{"compound": "TlGeI3", "space_group": "Pnma", "method": "r²SCAN+rVV10", "shortest Ge–I bond length [angstrom]": 2.84, "shortest Tl–I bond length [angstrom]": 3.57}
{"compound": "K3Cu8S6", "space_group": "No. 12", "method": "r2SCAN meta-GGA", "shortest Cu–S bond length [angstrom]": 2.20, "shortest K–S bond length [angstrom]": 3.20}
{"compound": "Ba3Zn2Ga", "space_group": "No. 15", "method": "r2SCAN meta-GGA", "shortest Zn–Ga bond length [angstrom]": 2.48, "closest Zn–Zn contact distance [angstrom]": 2.48, "shortest Ba–Zn bond length [angstrom]": 3.39}
{"compound": "Sr2Mg6In3", "space_group": "No. 189", "method": "r2SCAN meta-GGA", "shortest Mg–In bond length [angstrom]": 2.88, "shortest Sr–In bond length [angstrom]": 3.61}
{"compound": "Li2Ca2BiSb", "space_group": "No. 187", "method": "r²SCAN+rVV10", "shortest Li–Bi bond length [angstrom]": 2.73, "shortest Li–Sb bond length [angstrom]": 2.73, "shortest Li–Ca bond length [angstrom]": 3.34}
{"compound": "Fr2LiH3", "space_group": "No. 63", "method": "r²SCAN+rVV10", "shortest Li–H bond length [angstrom]": 1.91, "shortest Fr–H bond length [angstrom]": 3.08}
{"compound": "CaAg3Au", "space_group": "I4mm", "method": "r2SCAN meta-GGA", "shortest Ag–Au bond length [angstrom]": 2.69, "closest Ag–Ag contact distance [angstrom]": 2.79, "shortest Ca–Au bond length [angstrom]": 3.08}
{"compound": "HgVSeS", "space_group": "No. 160", "method": "r²SCAN+rVV10", "shortest V–S bond length [angstrom]": 2.35, "shortest V–Se bond length [angstrom]": 2.49, "closest Hg–Hg contact distance [angstrom]": 3.24}
{"compound": "Zn7Ga", "space_group": "No. 139", "method": "r2SCAN meta-GGA", "closest Zn–Zn contact distance [angstrom]": 2.72, "shortest Zn–Ga bond length [angstrom]": 2.75}
{"compound": "KGeTaS5", "space_group": "No. 2", "method": "r2SCAN meta-GGA", "shortest Ge–S bond length [angstrom]": 2.19, "shortest Ta–S bond length [angstrom]": 2.30, "shortest K–S bond length [angstrom]": 3.30}
{"compound": "C14H8Cu2N14", "space_group": "No. 14", "method": "r²SCAN+rVV10", "shortest C–H bond length [angstrom]": 1.08, "shortest C–N bond length [angstrom]": 1.17, "shortest Cu–N bond length [angstrom]": 1.95}
{"compound": "MnPd3Te8", "space_group": "C2/m", "method": "r²SCAN+rVV10", "shortest Pd–Te bond length [angstrom]": 2.70, "shortest Mn–Te bond length [angstrom]": 2.73}